{"compound": "α-cristobalite SiO2(101) with 2.4 OSiMe3 and 2.4 OH per nm²", "system": "C atom (in a molecule with no bond to the surface; bonded to H and 2 O) of intact adsorbed HCOOH, coverage 0.61 per nm²", "method": "r2SCAN ΔSCF on r2SCAN+rVV10 geometries", "remark": "its lab check passed, but had no case like this; one of several forms of this termination; at best metastable, as a reacted form is lower; less sure, as electrons probably drifted into a level that the hole pulls down", "C 1s core ionization energy (relative to the vacuum level of the surface with no adsorbate, calibrated using one experimental peak) [eV]": 294.37}
{"compound": "am-HfO2 with a surface OH concentration of 6.7 per nm²", "system": "C atom (in C4H10Al; bonded to 2 H, C and Al; one of 2 alike) of the adsorbed product of the step O-H* + AlEt3 → O-AlEt2* + C2H6, adsorbed at an areal density of 0.84/nm²", "method": "HSE06 ΔSCF on r2SCAN+rVV10 geometries", "remark": "its lab check passed, but had no case like this; one small patch, and a learned potential made the glass; the product may have lower forms", "C 1s core ionization energy (relative to the vacuum level of the surface with no adsorbate, calibrated using one experimental peak) [eV]": 287.61}
{"compound": "p(2×2)-O/Ir(111) (0.25 ML, fcc hollow)", "system": "C atom (bonded to 2 O and C, and to O of the surface) of intact adsorbed CF3COOH, adsorbed at an areal density of 0.98/nm²", "method": "r2SCAN ΔSCF on r2SCAN+rVV10 geometries", "remark": "its lab check passed, but had no case like this; at best metastable, as a reacted form is lower; a bond of the surface opens", "C 1s core-level binding energy relative to E_F (calibrated against one experimental peak) [eV]": 287.80}
{"compound": "clean Mo(110)", "system": "C atom (bonded to 3 H and Al) of intact adsorbed AlMe2(OiPr), adsorbed at an areal density of 0.89/nm²", "method": "RPBE ΔSCF on r2SCAN+rVV10 geometries", "remark": "its lab check passed, but had no case like this; at best metastable, as a reacted form is lower", "C 1s core-level binding energy relative to E_F (calibrated against one experimental peak) [eV]": 283.54}
{"compound": "bare Si(100), with buckled dimers (p(2×2))", "system": "C atom (bonded to H and 2 C, and to Si of the surface; one of 2 alike) of intact adsorbed aniline, coverage 0.85 per nm²", "method": "PBEsol ΔSCF on r2SCAN+rVV10 geometries", "C 1s core ionization energy (relative to the vacuum level of the surface with no adsorbate, calibrated using one experimental peak) [eV]": 289.80}
{"compound": "clean Ru(0001)", "system": "C atom (in C6H18N3Ti; bonded to 3 H and N; C-N 1.46 Å; one of 5 alike) of the adsorbed product of the step Ti(NMe2)4 → Ti(NMe2)3* + NMe2*, adsorbed at an areal density of 0.99/nm²", "method": "RPBE ΔSCF on r2SCAN+rVV10 geometries", "remark": "its lab check passed, but had no case like this; the product may have lower forms", "C 1s core-level binding energy relative to E_F (calibrated against one experimental peak) [eV]": 285.36}
{"compound": "clean β-Si3N4(0001) slab", "system": "C atom (in CH3; bonded to 3 H, and to Si of the surface) of reacted SiMe3(NMe2) (split into C4H11NSi (on N and Si), H (on N) and CH3 (on Si)), adsorbed at an areal density of 0.67/nm²", "method": "HSE06 ΔSCF on r2SCAN+rVV10 geometries", "remark": "its lab check passed, but had no case like this; the surface is metastable, as it has a lower form; other products may be lower", "C 1s core ionization energy (relative to the vacuum level of the surface with no adsorbate, calibrated using one experimental peak) [eV]": 289.14}
{"compound": "hydroxylated (-111) surface of monoclinic ZrO2 with 4.5 bridging OH groups per nm²", "system": "C atom (in C3H5O2; bonded to 2 H and 2 C) of reacted EtCOOH (split into C3H5O2 (on Zr) and H (on O)), adsorbed at an areal density of 0.75/nm²", "method": "r2SCAN ΔSCF on r2SCAN+rVV10 geometries", "remark": "its lab check passed, but had no case like this; other products may be lower", "C 1s core ionization energy (relative to the vacuum level of the surface with no adsorbate, calibrated using one experimental peak) [eV]": 289.87}
{"compound": "clean Rh(111)", "system": "C atom (in CH3; bonded to 3 H, and to 3 Rh of the surface) of reacted ZnMe2 (split into CH3Zn (on Rh) and CH3 (on Rh)), adsorbed at an areal density of 1.01/nm²", "method": "PBEsol ΔSCF on r2SCAN+rVV10 geometries", "remark": "its lab check passed, but had no case like this; other products may be lower", "C 1s core-level binding energy relative to E_F (calibrated against one experimental peak) [eV]": 284.14}
{"compound": "am-Al2O3 with a surface OH concentration of 7.2 per nm²", "system": "C atom (bonded to 3 H and Si; one of 3 alike) of intact adsorbed SiMe3F, adsorbed at an areal density of 0.90/nm²", "method": "PBEsol ΔSCF on r2SCAN+rVV10 geometries", "remark": "its lab check passed, but had no case like this; one small patch, and a learned potential made the glass; the surface is metastable, as it has a lower form", "C 1s core ionization energy (relative to the vacuum level of the surface with no adsorbate, calibrated using one experimental peak) [eV]": 289.92}
{"compound": "clean W(110)", "system": "C atom (bonded to H, N and C, and to W of the surface; one of 2 alike) of intact adsorbed pyrrole, adsorbed at an areal density of 0.88/nm²", "method": "RPBE ΔSCF on r2SCAN+rVV10 geometries", "remark": "its lab check passed, but had no case like this", "C 1s core-level binding energy relative to E_F (calibrated against one experimental peak) [eV]": 284.82}
{"compound": "bare RuAl(110)", "system": "C atom (in CO; bonded to O, and to Ru of the surface) of reacted COS (split into CO (on Ru) and S (on Al and Ru)), coverage 1.00 per nm²", "method": "RPBE ΔSCF on r2SCAN+rVV10 geometries", "remark": "its lab check passed, but had no case like this; other products may be lower", "C 1s core-level binding energy relative to E_F (calibrated against one experimental peak) [eV]": 285.52}
{"compound": "clean NiSi(010) (Pnma setting, b the shortest axis)", "system": "C atom (bonded to H and 2 C; one of 2 alike) of intact adsorbed MgCp2, adsorbed at an areal density of 0.89/nm²", "method": "RPBE ΔSCF on r2SCAN+rVV10 geometries", "remark": "its lab check passed, but had no case like this; the thin slab distorts; the surface is metastable, as it has a lower form; partly dissociated, with a bond stretched by over 18%; at best metastable, as a reacted form is lower", "C 1s core-level binding energy relative to E_F (calibrated against one experimental peak) [eV]": 284.34}